- Sc3Ni2Ge3 (space group Cmcm): PBE computed band gap 0.00 eV
- KNaO (space group P4/nmm): HSE06 computed band gap 3.84 eV
- KNaCu2O4 (space group Pmmn): HSE06 computed band gap 2.71 eV
- BaGa2Te4 (space group I-4): r2SCAN+rVV10 computed band gap 1.86 eV
- La2ZrN2S2 (space group I4/mmm): HSE06 computed band gap 1.63 eV
- CaW2O7 (space group P312): HSE06 computed band gap 6.16 eV
- TmAgTe2 (space group P2/m): r2SCAN+rVV10 (remark: 4f levels left out) computed band gap 1.03 eV
- Ti6AlSnH2 (space group Fm-3m): r2SCAN computed band gap 0.00 eV